Computed values

At the B3LYP-D4/C-PCM level, the fifth transition state in the aqueous cleavage of the Ti-O bond of Ti(OH)2F-OTi(OH)3 (a cluster model of TiO2) by H2O2 (keeping its O-O bond) (3 further explicit waters, etchant at 1 mol/L, a path on which the metal first binds the new group; at this point: Ti-O breaks) shows a distance between the central Ti and the leaving O of 2.832 Å and a magnitude of the imaginary wavenumber of 82 1/cm.
At the ωB97X-D3(BJ) level, an intermediate of the gas-phase ligand exchange Ti(CH3CH(CH3)O)4 + AlH3 → TiH(CH3CH(CH3)O)3 + AlH2(CH3CH(CH3)O) (2S+1 = 1, both reactant-side and product-side bonds present) shows a Ti-O bond length (bond that breaks during the reaction) of 1.97 Å, a MBO(Ti–O) for the bond broken during the reaction of 0.47, an Al-H bond length (bond that breaks during the reaction) of 1.65 Å, a MBO(Al–H) for the bond broken during the reaction of 0.65, a Ti–H distance (bond formed in the reaction) of 2.08 Å and a Ti–H Mayer BO (bond made in the reaction) of 0.28.
At the B3LYP-D4/C-PCM level, the first transition state in the aqueous cleavage of the Ti-O bond of Ti(OH)3-OSi(OH)3 (a cluster model of a silicate of Ti) by F⁻ (3 further explicit waters, etchant at 1 mol/L, a path on which the metal first binds the new group; at this point: Ti-F forms) shows a distance between the central Ti and the leaving O of 1.840 Å, a magnitude of the imaginary wavenumber of 120 1/cm, a r(Ti–F, forming) of 2.720 Å and an angle between the forming bond and the leaving-group bond of 80 °.
According to ωB97X-D3(BJ), gaseous Ti(OiPr)3⁺ (singlet, cation of: triisopropoxotitanium) has a distance from central Ti to ligand O of 1.728 Å and an angle subtended at Ti by two O atoms of 115 °.
According to B3LYP-D4/C-PCM, the transition state in the aqueous cleavage of the Ti-O bond of Ti(OH)2F-OTi(OH)3 (a cluster model of TiO2) by acid hydrolysis with H3O⁺ (3 further explicit waters, etchant at 1 mol/L, hydrolysis; at this point: Ti-O breaks) has a distance between the central Ti and the leaving O of 3.490 Å and a magnitude of the imaginary wavenumber of 43 1/cm.
According to B3LYP-D4/C-PCM, the TiO2 model cluster Ti(OH)3-OTi(OH)3 at the second transition state of its titanium–oxygen bond scission by H2SO4 in aqueous medium (3 further explicit waters, etchant at 1 mol/L, its parts already together, a path on which the metal first binds the new group; at this point: Ti-O breaks) has a distance between the central Ti and the leaving O of 2.957 Å and a magnitude of the imaginary wavenumber of 81 1/cm.
According to r²SCAN, interstitial O paired with Ti substituting for Cu in Cu (Fm-3m) (supercell with 108 lattice sites) has a Ti–O separation in the most stable configuration found of 1.82 Å.
At the B3LYP-D4/C-PCM level, the fourth intermediate in the aqueous cleavage of the Ti-O bond of Ti(OH)3-OTi(OH)3 (a cluster model of TiO2) by H2PO4⁻ (3 further explicit waters, etchant at 1 mol/L, a path on which the metal first binds the new group; at this point: with the bond whole and a new group other than water on the metal) shows a distance between the central Ti and the leaving O of 2.332 Å.
At the ωB97X-D3(BJ) level, gaseous TiOCl2⁺ (doublet, cation of: dichlorooxotitanium) shows a Ti–O separation of 1.546 Å, a distance from central Ti to ligand Cl of 2.273 Å, an angle subtended at Ti by two Cl atoms of 71 ° and a Cl–Ti–O interatomic angle of 112 °.
At the B3LYP-D4/C-PCM level, the second transition state in the aqueous cleavage of the Ti-O bond of Ti(OH)3-OSi(OH)3 (a cluster model of a silicate of Ti) by HF with H3O⁺ (3 further explicit waters, etchant at 1 mol/L, its parts already together, a path on which the metal first binds the new group; at this point: H transfer) shows a distance between the central Ti and the leaving O of 2.016 Å and a magnitude of the imaginary wavenumber of 559 1/cm.
At the B3LYP-D4/C-PCM level, the TiO2 model cluster Ti(OH)3-OTi(OH)3 at the second transition state of its titanium–oxygen bond scission by NH3 in aqueous medium (3 further explicit waters, etchant at 1 mol/L, a path on which the metal first binds the new group; at this point: H transfer) shows a distance between the central Ti and the leaving O of 1.919 Å and a magnitude of the imaginary wavenumber of 722 1/cm.
According to ωB97X-D3(BJ), the gas-phase ligand exchange via proton transfer TiF4 + CH3CH(CH3)OH → Ti(CH3CH(CH3)O)F3 + HF has a distance between the newly bonded Ti and O atoms in the first product of 1.74 Å, a MBO(Ti–O) for the new bond in the first product of 1.10, a Ti Hirshfeld charge (first product) of 0.75 e, a H-F distance (new bond, second product) of 0.93 Å and a Mayer bond order of the second product's new hydrogen–fluorine bond of 0.97.
According to B3LYP-D4/C-PCM, the transition state in the aqueous cleavage of the Ti-O bond of TiF3-OTi(OH)3 (a cluster model of TiO2) by acid hydrolysis with H3O⁺ (3 further explicit waters, etchant at 1 mol/L, hydrolysis; at this point: Ti-O breaks) has a distance between the central Ti and the leaving O of 3.076 Å and a magnitude of the imaginary wavenumber of 64 1/cm.
At the B3LYP-D4/C-PCM level, the fifth transition state in the aqueous cleavage of the Ti-O bond of Ti(OH)3-OTi(OH)3 (a cluster model of TiO2) by two HF (3 further explicit waters, etchant at 1 mol/L, its parts already together, a path on which the metal first binds the new group; at this point: Ti-O breaks) shows a distance between the central Ti and the leaving O of 3.032 Å and a magnitude of the imaginary wavenumber of 70 1/cm.
According to B3LYP-D4/C-PCM, the first transition state in the aqueous cleavage of the Ti-O bond of Ti(OH)3-OSi(OH)3 (a cluster model of a silicate of Ti) by HF with H3O⁺ (3 further explicit waters, etchant at 1 mol/L, its parts already together, a path on which the metal first binds the new group; at this point: Ti-F forms and H transfer) has a distance between the central Ti and the leaving O of 1.871 Å, a magnitude of the imaginary wavenumber of 118 1/cm, a r(Ti–F, forming) of 2.175 Å and an angle between the forming bond and the leaving-group bond of 85 °.